DFT results

| Compound | Space group | Theory | Result |
|---|---|---|---|
| Ta₂TiMg₂O₈ | C2/c | r2SCAN+U | mean electron mass 4.10 m_e |
| SnZnRuCo | F4̄3m | r2SCAN | bulk modulus 163 GPa |
| ZnPtSrBa | R3m | r2SCAN+rVV10 | reflectance (450 nm) 52 %; reflectance (550 nm) 48 %; reflectance (633 nm) 59 %; reflectance (650 nm) 58 % |
| α-Zr(HPO₄)₂·H₂O | - | r2SCAN+rVV10 | nearest neighbours (H–O) 0.97 Å; nearest neighbours (P–O) 1.52 Å; nearest neighbours (Zr–O) 2.06 Å |
| Ca2Co2RhIr2B4 | Fmmm | r2SCAN | interband ε2 (0.5 eV) 32; interband ε2 (0.75 eV) 30; interband ε2 (1 eV) 30; interband ε2 (1.25 eV) 29; interband ε2 (1.5 eV) 23; interband ε2 (2 eV) 17 |
| Bi₂IrCa₈ | C2/m | r2SCAN | energy of formation -0.53 eV/atom |
| TiV2B | Cmcm | r2SCAN | wavelength (dip in reflectance) 430 nm; reflectance (dip in reflectance) 51 % |
| BaAu4Sn12 | Im-3 | r2SCAN | energy of formation -0.23 eV/atom |
| Au₃PdMg₆ | P2₁/m | r2SCAN | resistivity times mean free path along worst axis 14.6 ×10⁻¹⁶ Ω m² |
| W7Mo | Im-3m | r2SCAN | energy of formation 0.01 eV/atom |
| InCu₂Y₅ | I4/mcm | r2SCAN | states at the Fermi level 1.06 per eV per atom |
| TiPd8Zn2 | C2/m | r2SCAN | resistivity times mean free path along worst axis 23.5 ×10⁻¹⁶ Ω m² |
| AlAgI₄ | I4̄ | HSE06 | calculated band gap 4.11 eV |
| GaIn₂BiS₆ | P2₁/m | r2SCAN+rVV10 | elastic constant (C44) 28.6 GPa; elastic constant (C55) 18.0 GPa; elastic constant (C66) 19.6 GPa; elastic constant (C15) 3.7 GPa; elastic constant (C25) -0.6 GPa; elastic constant (C35) -6.1 GPa |
| MnZrGe₂ | Pbam | r2SCAN | shear modulus 79.1 GPa; Young's modulus 184 GPa; Poisson ratio 0.16; density 7.35 g/cm³; hydrostatic bulk modulus 85.5 GPa; universal anisotropy index 0.35 |
| In₃RbS₅ | P2/m | r2SCAN+rVV10 | mean Bader charge (Rb) 0.84 e; mean Bader charge (In) 1.41 e; mean Bader charge (S) -1.02 e |